According to mBJ, MgHg<sub>2</sub>Se<sub>2</sub>Te (No. 44) has an electron effective mass of 0.12 m0.
According to PBEsol, KBaSeI (No. 123) (remark: doubtful) has an electron effective mass of 0.45 m0.
According to PBEsol, LiNaMoSe4 (I-4) has an electron effective mass of 1.15 m0.
According to r2SCAN, LuAl<sub>2</sub>N<sub>3</sub> (No. 44) has an electron effective mass of 0.49 m0.
At the optB86b-vdW+U level, Mg<sub>2</sub>Ta<sub>2</sub>O<sub>7</sub> (No. 12) shows an electron effective mass of 1.74 m0.
At the r²SCAN+D3(BJ) level, SbSeS (No. 8) shows an electron effective mass of 0.28 m0.
According to HSE06, Al<sub>2</sub>NP (No. 160) has an electron effective mass of 0.22 m0.
At the HSE06 level, SrGeBr<sub>6</sub> (No. 225) shows an electron effective mass of 0.35 m0.
According to PBEsol, Ca<sub>2</sub>OTe (No. 129) has an electron effective mass of 0.33 m0.
According to LDA, ScZn2SbO6 (R3) has an electron effective mass of 0.33 m0.
According to r2SCAN, Li<sub>2</sub>Be<sub>2</sub>PAs (No. 99) has an electron effective mass of 0.32 m0.
At the TASK level, AgRhSnS<sub>4</sub> (No. 74) shows an electron effective mass of 0.37 m0.
At the r2SCAN level, Li<sub>2</sub>Hg<sub>2</sub>TeSe (No. 12) shows an electron effective mass of 0.24 m0.
At the r²SCAN+rVV10 level, K<sub>2</sub>ScSbTe<sub>4</sub> (No. 10) shows an electron effective mass of 0.23 m0.
According to r²SCAN+D3(BJ), CuLaO<sub>2</sub> (No. 166) has an electron effective mass of 0.40 m0.
At the r2SCAN level, cadmium gallate (No. 111) shows an electron effective mass of 0.27 m0.
According to BEEF-vdW, Li<sub>4</sub>SrBi<sub>2</sub> (No. 166) has an electron effective mass of 0.33 m0.
According to PBEsol+D3, Zn5S4Te (I-4m2) has an electron effective mass of 0.16 m0.
At the MS-PBEl level, RbKNaSb (No. 186) (remark: doubtful: the cell isn't fully relaxed) shows an electron effective mass of 0.15 m0.
At the PBEsol level, In<sub>4</sub>SnO<sub>8</sub> (No. 12) shows an electron effective mass of 0.21 m0.
According to r²SCAN+D3(BJ)-ATM, MgMoO4 (C2/c) has an electron effective mass of 4.35 m0.
At the LDA level, Cs2InScS4 (P-3m1) shows an electron effective mass of 0.71 m0.
At the HSE06 level, Rb<sub>3</sub>NbSe<sub>4</sub> (No. 217) shows an electron effective mass of 0.90 m0.
At the r2SCAN level, InAl<sub>4</sub>N<sub>5</sub> (No. 44) shows an electron effective mass of 0.31 m0.
At the GLLB-SC level, SnGeSi<sub>4</sub> (No. 119) shows an electron effective mass of 0.26 m0.
At the r2SCAN level, InAl<sub>4</sub>P<sub>3</sub>As<sub>2</sub> (No. 44) (remark: doubtful) shows an electron effective mass of 0.33 m0.
At the mBJ level, NiC<sub>2</sub>N<sub>2</sub>Se<sub>2</sub> (No. 12) (remark: doubtful) shows an electron effective mass of 1.78 m0.
At the PBEsol+D3(BJ) level, RbLiCl<sub>2</sub> (No. 129) shows an electron effective mass of 0.41 m0.
At the r2SCAN level, Zn<sub>5</sub>NiO<sub>6</sub> (No. 12) shows an electron effective mass of 0.24 m0.
At the r²SCAN+SOC level, Rb2PdF3Br (Amm2) (remark: doubtful) shows an electron effective mass of 1.57 m0.
At the rVV10 level, Ge<sub>2</sub>TiF<sub>8</sub> (No. 12) (remark: doubtful) shows an electron effective mass of 5.47 m0.
According to TASK, LaSeCl (F-43m) (remark: doubtful) has an electron effective mass of 6.47 m0.